quartz (silica) (#154), vacancy–Li defect pair (v_{Si}–Li_{i}), charge -2, spin 1/2, about C1 symmetry, nucleus: O with 2 Si at 1.61 to 1.64 Å, 2.62 Å from the atom with the most spin by DFT-HSE06 (remark: HSE06, which gave the structure, may spread the hole too far) → isotropic ¹⁷O hyperfine constant A_iso -11.9 MHz, ¹⁷O dipolar hyperfine coupling T (A∥ = a_iso + 2T) -2.44 MHz, ¹⁷O quadrupolar coupling constant CQ -5.56 MHz, asymmetry parameter of the electric-field-gradient (EFG) tensor 0.18, spin density integrated over the atom's Voronoi cell 0.013 electrons, Ns↑ − Ns↓ in the atom's PAW sphere 0.001 electrons
wurtzite zinc oxide (#186), N replacing O, charge +2, spin 1/2, about Cs symmetry, nucleus: O with 4 Zn at 1.96 to 1.99 Å, 3.28 Å from the atom with the most spin, mean of 2 alike by r2SCAN on HSE06 geometries (remark: this charge is never the stable one; in a test radical the isotropic part was over 25% off the all-electron value) → isotropic ¹⁷O hyperfine constant A_iso -10.1 MHz, ¹⁷O dipolar hyperfine coupling T (A∥ = a_iso + 2T) -3.62 MHz
monoclinic hafnia, H–N defect pair (H_{i}–N_{i}), charge -1, spin 1/2, about C1 symmetry, nucleus: O with 3 Hf at 2.03 to 2.06 Å, 4.36 Å from the atom with the most spin by PBEsol on HSE06 geometries (remark: this charge is never the stable one) → isotropic ¹⁷O hyperfine constant A_iso -9.89 MHz, ¹⁷O dipolar hyperfine coupling T (A∥ = a_iso + 2T) -5.11 MHz, ¹⁷O quadrupolar coupling constant CQ -0.88 MHz, spin density integrated over the atom's Voronoi cell 0.031 electrons
argutite (germania), vacancy–H defect pair (v_{Ge}–H_{i}), charge -2, spin 1/2, about Cs symmetry, nucleus: O with 3 Ge at 1.87 to 1.91 Å, 2.66 Å from the atom with the most spin, mean of 2 alike by DFT-HSE06 → isotropic ¹⁷O hyperfine constant A_iso -4.04 MHz, ¹⁷O dipolar hyperfine coupling T (A∥ = a_iso + 2T) -3.77 MHz, ¹⁷O quadrupolar coupling constant CQ 7.66 MHz, asymmetry parameter of the electric-field-gradient (EFG) tensor 0.15, spin density integrated over the atom's Voronoi cell 0.018 electrons, Ns↑ − Ns↓ in the atom's PAW sphere 0.001 electrons
corundum (aluminum oxide), P replacing O, charge 0, spin 1/2, about C2 symmetry, nucleus: O with 4 Al at 1.87 to 1.98 Å, 2.76 Å from the atom with the most spin, mean of 2 alike by PBEsol on HSE06 geometries → isotropic ¹⁷O hyperfine constant A_iso -40.7 MHz, ¹⁷O dipolar hyperfine coupling T (A∥ = a_iso + 2T) -9.46 MHz, ¹⁷O quadrupolar coupling constant CQ 1.93 MHz, spin density integrated over the atom's Voronoi cell 0.069 electrons
monoclinic InGaZnO4 (IGZO) (#10), Ag replacing Ga, Ga and Zn ordered in rows, charge +1, spin 1/2, about Cs symmetry, nucleus: O with 2 Zn at 1.99 to 2.00 Å, 1 Ga at 2.14 Å and 1 Ag at 2.25 Å, with the most spin by DD-PBE0 on HSE06 geometries → isotropic ¹⁷O hyperfine constant A_iso -44.1 MHz, ¹⁷O dipolar hyperfine coupling T (A∥ = a_iso + 2T) -98.1 MHz, ¹⁷O quadrupolar coupling constant CQ -12.2 MHz, spin density integrated over the atom's Voronoi cell 0.629 electrons
cubic yttria (#206), F replacing O, charge 0, spin 1/2, about C1 symmetry, nucleus: O with 4 Y at 2.21 to 2.29 Å, 2.21 Å from the atom with the most spin by r2SCAN on HSE06 geometries (remark: this charge is never the stable one; in a test radical the isotropic part was over 25% off the all-electron value) → isotropic ¹⁷O hyperfine constant A_iso -15.0 MHz, ¹⁷O dipolar hyperfine coupling T (A∥ = a_iso + 2T) -3.90 MHz
rutile tin dioxide (#136), Mg replacing Sn, charge 0, spin 1, about C2v symmetry, nucleus: O with 2 Sn at 2.15 to 2.18 Å and 1 Mg at 2.22 Å, with the most spin, mean of 2 alike by DD-PBE0 on HSE06 geometries → isotropic ¹⁷O hyperfine constant A_iso -25.2 MHz, ¹⁷O dipolar hyperfine coupling T (A∥ = a_iso + 2T) -66.3 MHz, ¹⁷O quadrupolar coupling constant CQ -14.1 MHz, spin density integrated over the atom's Voronoi cell 0.910 electrons
HfZrO4 (Pc), Fe on Hf's site, polar orthorhombic phase, Hf and Zr in alternate (001) planes, charge -1, spin 5/2, about C1 symmetry, nucleus: O with 1 Fe at 2.01 Å and 2 Zr at 2.02 to 2.15 Å, 2.01 Å from the atom with the most spin by PBEsol on HSE06 geometries → isotropic ¹⁷O hyperfine constant A_iso -11.6 MHz, ¹⁷O dipolar hyperfine coupling T (A∥ = a_iso + 2T) -3.10 MHz, ¹⁷O quadrupolar coupling constant CQ -2.10 MHz, spin density integrated over the atom's Voronoi cell 0.157 electrons
monoclinic zirconium dioxide, Ge replacing Zr, charge -1, spin 1/2, about C1 symmetry, nucleus: O with 1 Ge at 1.84 Å and 2 Zr at 2.07 to 2.17 Å, 1.84 Å from the atom with the most spin by DD-PBE0 on HSE06 geometries (remark: this charge is never the stable one) → isotropic ¹⁷O hyperfine constant A_iso -47.6 MHz, ¹⁷O dipolar hyperfine coupling T (A∥ = a_iso + 2T) -13.3 MHz, ¹⁷O quadrupolar coupling constant CQ -3.84 MHz, spin density integrated over the atom's Voronoi cell 0.077 electrons
cubic indium(III) oxide, Cu replacing In, charge +1, spin 3/2, on the In site with 6 O at a mean 2.18 Å, about C1 symmetry, nucleus: O with 1 Cu at 2.02 Å and 2 In at 2.26 to 2.37 Å, 2.02 Å from the atom with the most spin by PBEsol on HSE06 geometries (remark: the ground state is unsure; not a gapped ground state in this method) → isotropic ¹⁷O hyperfine constant A_iso -18.7 MHz, ¹⁷O dipolar hyperfine coupling T (A∥ = a_iso + 2T) -19.1 MHz, ¹⁷O quadrupolar coupling constant CQ -5.53 MHz, spin density integrated over the atom's Voronoi cell 0.629 electrons